With r²SCAN+U, we obtain for Ca₅Mg₄V₆O₂₄ (#98) a bulk modulus of 102 GPa.
Calculations on Cs₂ZnPb (#63) with DFT (r2SCAN) yield a bulk modulus of 11 GPa.
With DFT (r2SCAN), we obtain for Mo₅Ge₃ (#140) a bulk modulus of 231 GPa.
Calculations on orthorhombic CuTa₂O₆ with r²SCAN+U yield a bulk modulus of 194 GPa.